First-principles data

hydroxylated monoclinic HfO2 (-111) facet with 2.3 terminal OH and 2.3 μ-OH groups per nm², surface O atom (bonded to 3 Hf, and to Mo of the adsorbate; 1.6 Å below the adsorbate-free surface's top heavy atom) beside the adsorbed product of the step O-H* + O-MoO2Cl* → (O)2MoO2* + HCl (earlier: MoO2Cl2 binds at O-H and loses Cl as HCl), coverage 0.76 × 10¹⁴ cm⁻²
functional: r2SCAN on r2SCAN+rVV10 geometries
remark: the product may have lower forms
ground-state QTAIM charge of O: -1.34 e
QTAIM charge of O in the presence of the core hole, including the hole's charge: -0.82 e